Calculated properties

| Crystal | Space group | System | Method | Remark | Result |
|---|---|---|---|---|---|
| intermetallic AuBi (110) surface | Fm-3m, No. 225 | 14.4 Å thick | r2SCAN+SOC | - | density of states within about 0.2 eV of the Fermi energy 0.496 states/eV per atom |
| Ta2NiGe (tantalum nickel germanide) | P2_1/m, No. 11 | (010) slab, 3.6 Å thick | DFT-r2SCAN | - | density of states within about 0.2 eV of the Fermi energy 0.754 states/eV per atom |
| Ni2SeTe2 | P-1, No. 2 | - | DFT-r2SCAN | - | density of states within about 0.2 eV of the Fermi energy 0.600 states/eV per atom |
| PtCu3 | Pm-3m | (311) surface, 6.6 Å film | DFT-PBEsol | - | density of states within about 0.2 eV of the Fermi energy 0.420 states/eV per atom |
| intermetallic Ti3Co2Cu (110) surface | P4/mmm, No. 123 | 6.3 Å thick | DFT-PBEsol | - | density of states within about 0.2 eV of the Fermi energy 1.024 states/eV per atom; maximum atom-resolved spin moment 0.000 Bohr magnetons |
| U2Fe2Sn | P4/mbm | - | SOGGA | - | density of states within about 0.2 eV of the Fermi energy 0.820 states/eV per atom |
| Ti2In2N | R-3m | (10-11) surface, 8.1 Å film | DFT (LDA) | - | density of states within about 0.2 eV of the Fermi energy 0.682 states/eV per atom |
| intermetallic Mg3Sc4Cu (110) surface | P4/mmm, No. 123 | 4.6 Å thick | DFT-HSE06 | - | density of states within about 0.2 eV of the Fermi energy 0.606 states/eV per atom |
| TaV2N | C2/m | (010) surface, 6.5 Å film | TM | - | density of states within about 0.2 eV of the Fermi energy 0.806 states/eV per atom |
| intermetallic ScAg2Zn (110) surface | P4mm, No. 99 | 4.7 Å thick | r2SCAN+D3(BJ) | - | density of states within about 0.2 eV of the Fermi energy 0.802 states/eV per atom |
| cesium graphite (10-10) surface | P6/mmm, No. 191 | 17.2 Å thick | DFT-PBEsol | - | density of states within about 0.2 eV of the Fermi energy 0.465 states/eV per atom |
| HfIrGe (hafnium iridium germanide) | Pnma, No. 62 | (100) slab, 12.9 Å thick | DFT-PBEsol | - | density of states within about 0.2 eV of the Fermi energy 0.443 states/eV per atom |
| Zr2Ti2CrN5 (zirconium titanium chromium nitride) | I4/mmm, No. 139 | (110) slab, 8.7 Å thick | rMS-RPBEl | - | density of states within about 0.2 eV of the Fermi energy 0.352 states/eV per atom; electron spin polarization in an energy window around E_F -11.22 %; maximum atom-resolved spin moment 3.424 Bohr magnetons |
| FeCo2 | C2/m | (001) surface, 4.0 Å film | PBEsol+SOC | - | density of states within about 0.2 eV of the Fermi energy 1.103 states/eV per atom; maximum atom-resolved spin moment 2.769 Bohr magnetons; maximum on-site orbital magnetic moment (absolute value) 0.096 Bohr magnetons |
| intermetallic Zr3Ir2RhAl3 (10-10) surface | P-62m, No. 189 | 12.2 Å thick | r2SCAN+SOC | - | density of states within about 0.2 eV of the Fermi energy 0.692 states/eV per atom |
| Mn4GeS8 | F-43m | (001) surface, 4.6 Å film | DFT (LDA) | - | density of states within about 0.2 eV of the Fermi energy 0.541 states/eV per atom; electron spin polarization in an energy window around E_F 36.54 %; maximum atom-resolved spin moment 3.938 Bohr magnetons |
| intermetallic HfZrAg | I4mm, No. 107 | - | HISS | - | density of states within about 0.2 eV of the Fermi energy 0.304 states/eV per atom; avg. Fermi velocity v_F 5.758 10⁵ m/s |
| In2Ge (indium germanide) | Fm-3m, No. 225 | (110) slab, 7.2 Å thick | DFT-PBEsol | doubtful | density of states within about 0.2 eV of the Fermi energy 0.554 states/eV per atom |
| γ-iron disilicide | - | - | r2SCAN+rVV10 | - | density of states within about 0.2 eV of the Fermi energy 0.838 states/eV per atom; avg. Fermi velocity v_F 4.330 10⁵ m/s |
| TaMo2S6 (tantalum molybdenum sulfide) | Cm, No. 8 | 2D form, number of layers: 1 | r2SCAN+D3(BJ)-ATM | - | density of states within about 0.2 eV of the Fermi energy 0.279 states/eV per atom |
| intermetallic CaZnGa3 | I-4m2, No. 119 | - | DFT-HSE06 | - | density of states within about 0.2 eV of the Fermi energy 0.171 states/eV per atom |
| intermetallic Co4Pt3Ni (010) surface | Immm, No. 71 | 9.3 Å thick | DFT-PBEsol | - | density of states within about 0.2 eV of the Fermi energy 1.246 states/eV per atom; electron spin polarization in an energy window around E_F -61.17 %; maximum atom-resolved spin moment 2.001 Bohr magnetons |
| CaCo4As2 | - | (100) film, about 14 Å thick (on the ordered crystal's own axes), with Bi for the outermost As | DFT-PBEsol | doubtful | density of states within about 0.2 eV of the Fermi energy 1.139 states/eV per atom |
| MgRuCoSi (magnesium ruthenium cobalt silicide) | F-43m, No. 216 | (110) slab, 8.2 Å thick | DFT-HSE06 | - | density of states within about 0.2 eV of the Fermi energy 0.413 states/eV per atom |
| intermetallic Ti2Cr (101) surface | I4/mmm, No. 139 | 8.7 Å thick | r2SCAN+rVV10 | - | density of states within about 0.2 eV of the Fermi energy 1.480 states/eV per atom |
| intermetallic TaCu2Al (110) surface | P4mm, No. 99 | 9.9 Å thick | r2SCAN+SOC | - | density of states within about 0.2 eV of the Fermi energy 0.514 states/eV per atom |
| intermetallic Ag2Al (100) surface | P4/nmm, No. 129 | 10.0 Å thick | AM05 | doubtful | density of states within about 0.2 eV of the Fermi energy 0.358 states/eV per atom |
| intermetallic Ba6Au2Al (100) surface | Fmmm, No. 69 | 5.7 Å thick | DFT-HSE06 | - | density of states within about 0.2 eV of the Fermi energy 0.944 states/eV per atom |
| CaZnSi (calcium zinc silicide) | P6_3/mmc, No. 194 | (11-20) slab, 6.3 Å thick | DFT (LDA) | - | density of states within about 0.2 eV of the Fermi energy 0.604 states/eV per atom |
| HfTiAg2 | P4mm | - | DFT-HSE06 | - | density of states within about 0.2 eV of the Fermi energy 0.451 states/eV per atom; avg. Fermi velocity v_F 4.948 10⁵ m/s |
| intermetallic TaCo3 (100) surface | I4/mmm, No. 139 | 5.4 Å thick | DFT-HSE06 | - | density of states within about 0.2 eV of the Fermi energy 0.302 states/eV per atom; electron spin polarization in an energy window around E_F -28.84 %; maximum atom-resolved spin moment 2.054 Bohr magnetons |
| YRhSb (yttrium rhodium antimonide) | F-43m, No. 216 | (110) slab, 11.4 Å thick | DFT-r2SCAN | - | density of states within about 0.2 eV of the Fermi energy 0.725 states/eV per atom |